InP (F4̄3m), Cu-on-In substitution at the P-core perfect 60° dislocation, Burgers vector 1/2⟨110⟩, line along ⟨110⟩, glide plane (111), core structure: glide set, with a 5/7 ring and a single period, one defect per 16.7 Å of line by r²SCAN -> shortest interatomic distance from Cu in the bulk crystal (charge state -2) 2.31 Å, q_Löwdin(Cu), bulk, defect charge -2 0.76 e
a-InGaZnO (In:Ga:Zn = 1:3:6), H atom (neighbours Zn at 1.63 Å (which has 2 O), Zn at 1.69 Å (3 O); nearest O at 2.59 and 2.66 Å) at an O vacancy holding one H (charge 0; as H on metal; the missing O was bonded to 1 Ga and 3 Zn; nearest metals Zn at 1.6 Å, Ga at 1.8 Å, Zn at 2.2 Å, Zn at 2.7 Å and Zn at 3.5 Å) by r²SCAN (remark: a learned potential made the glass; this form is never the stable one in HSE06) -> integrated s spin density within the atom's PAW sphere 0.040 electrons
HfZrO₄ (Pc), Y-for-Zr substitution adjacent to an Y-for-Hf substitution, polar orthorhombic phase, Hf and Zr in alternate (001) planes, charge -1, spin 1/2, about C1 symmetry, nucleus: Hf with 7 O at 2.05 to 2.21 Å, 2.16 Å from the atom with the most spin by HSE (remark: this charge is never the stable one; the isotropic part lacks core polarization) -> ¹⁷⁷Hf Fermi contact hyperfine interaction -20.8 MHz, ¹⁷⁷Hf anisotropic hyperfine parameter b (A∥ = a + 2b) 0.67 MHz
ZrSi₂ (Cmcm), C49-type, c < a < b, uniaxial tensile stress along [001], other stress components zero by r²SCAN (remark: past the first instability in r2SCAN) -> σ_true at 25% tensile strain 28.4 GPa, σ_true at 27.5% tensile strain 28.0 GPa